According to r²SCAN+rVV10, a (101) slab of NbSn2 (I4/mcm) (8.6 Å film) has a work function of 4.43 eV.

According to r²SCAN+SOC, a neutral Y_Zn center in YRhZn (P31m) (27-atom cell) has a density of states within about 0.4 eV of the Fermi level of 0.519 states/eV per atom.

According to PET-OMat-S (machine-learned potential), a (001) slab of D0a MoNi3 (8.8 Å film) has a surface energy of 2.74 J/m².

At the DFT (PBEsol) level, Ge substituting for Al in SrBi2Al2O7 (R32) (1 in 8) shows a substitution energy of 4.29 eV.

According to HISS, Ag2HgBr4 (I-42m) has a computed band gap of 2.81 eV.

According to BLYP, a Cd_Ga center in a sheet of GaSF (1 in 12) has an electron affinity of 7.91 eV.

At the hybrid DFT (HSE06) level, Ni substituting for Si (5-fold site) in GdCoSi3 (I4mm) (1 in 15) shows a density of states within about 0.4 eV of the Fermi level of 0.245 states/eV per atom, a spin polarisation near the Fermi level of 2.45 %, a net spin moment of the cell of 34.95 μB and a largest spin moment on one atom of 7.077 μB.

At the DFT-LDA level, a Re_Cu center (site 1 of 2) in famatinite Cu3SbS4 (1 in 12) shows a density of states within about 0.4 eV of the Fermi level of 0.340 states/eV per atom.

According to DFT-LDA, Ag substituting for Au (next to 12 Au) in PdAu7 (Fm-3m) (3.57% Ag) (remark: doubtful: the k-mesh, or the interpolation on it, may be too coarse) has a density of states within about 0.4 eV of the Fermi level of 0.294 states/eV per atom.

At the DFT (PBEsol) level, a (110) slab of Ti3AuAl2 (P4/mmm) (4.0 Å film) shows a work function of 4.12 eV.

According to DFT (r2SCAN), Co2IrPdSi2 (P-4m2) has a volume of 13.5 Å³ per atom.

According to DFT (r2SCAN), a (010) slab of BaWN3 (C2/m) (3.9 Å film) has an electron affinity of 1.90 eV.

According to DFT (r2SCAN), Co substituting for Ni in V6PtNi (Pm-3) (1 in 4) has a lattice constant a of 4.713 Å, a mean distance from the doped site to its 12 nearest neighbours of 2.611 Å and a change in volume per atom of -0.139 %.

At the SevenNet-0 (machine-learned potential) level, Bi substituting for Ir in RhIr2Te6 (C2/m) (1 in 12) shows a substitution energy of 0.94 eV.

At the SevenNet-0+D3(BJ) (machine-learned potential) level, a neutral Ge-on-Sn antisite (site 1 of 2) in Sn3GeO8 (Immm) (24-atom cell, from the pure elements) shows a formation energy of 0.50 eV.

At the DFT (PBEsol) level, a neutral Al_Zr center (next to 8 In and 4 Zr) in Zr3In2Al (P4/mmm) (24-atom cell, from the pure elements) shows a formation energy of 0.56 eV.

According to r²SCAN+SOC, a (10-10) slab of IrPt2 (P-3m1) (12.0 Å film) has a work function of 5.51 eV.

At the DFT (r2SCAN) level, a (11-20) slab of KZrTe2 (R3m) (6.1 Å film) shows a surface energy of 0.31 J/m².

At the DFT-LDA level, a (111) slab of Ti3Sb (Pm-3m) (7.1 Å film) shows a work function of 4.29 eV.

According to PET-OMat-S (machine-learned potential), a neutral V_N center (site 1 of 4) in GaAl2N2As (P3m1) (48-atom cell, from the pure elements) has a formation energy of 2.50 eV.

At the SCAN level, a neutral Nb_Zr center in Zr2NbPt9 (P4/mmm) (24-atom cell, from the pure elements) (remark: doubtful: it includes the strain energy of another functional's geometry) shows a formation energy of 2.49 eV.

According to DFT (PBEsol), a Pd_Co center in SrLaCoH6 (F-43m) (1 in 8) has a density of states within about 0.4 eV of the Fermi level of 0.325 states/eV per atom, a spin polarisation near the Fermi level of 11.11 %, a net spin moment of the cell of 5.783 μB and a largest spin moment on one atom of 0.680 μB.

According to hybrid DFT (HSE06), a Zn_Mn center (next to 6 Al and 6 Mn) in γ2-Mn5Al8 (1 in 10) (remark: doubtful: it includes the strain energy of another functional's geometry) has a substitution energy of -0.36 eV.

At the DFT (r2SCAN) level, Ti2CGe MAX phase (P63/mmc) shows a density of states within about 0.4 eV of the Fermi level of 0.403 states/eV per atom.

At the PET-OMAD-S (machine-learned potential) level, Zn4P2SbAs5 (Cm) shows a transverse speed of sound in a polycrystal of 2.335 km/s and an elastic Debye temperature of 276.5 K.

At the HSE12 level, a nanosheet of Y2O2BrI (P4mm) (1 layer) (remark: doubtful) shows an ionization energy of 7.00 eV.

At the hybrid DFT (HSE06) level, V2Ir3Al (P4/mmm) (remark: doubtful: it includes the strain energy of another functional's geometry) shows a formation energy of -0.77 eV per atom.

According to DFT (r2SCAN), a nanosheet of In6TeS2Se3 (Cm) (2 layers) (remark: doubtful) has an electron affinity of 4.23 eV.

According to rMS-RPBEl, a (001) slab of VGe (P213) (9.6 Å film) (remark: doubtful: it includes the strain energy of another functional's geometry) has a surface energy of 1.70 J/m².

According to r²SCAN-L, a Pd_Au center (next to 2 In, 2 Sb and 2 Sn) in Au4InSnSb2 (I4/mmm) (1 in 16) (remark: doubtful) has a density of states within about 0.4 eV of the Fermi level of 0.479 states/eV per atom.

According to hybrid DFT (HSE06), YZnNiGe2 (I-4m2) has a density of states within about 0.2 eV of the Fermi level of 0.180 states/eV per atom.

At the DFT (PBEsol) level, SrPdAgSi2 (I-4m2) shows a bulk modulus of 98 GPa.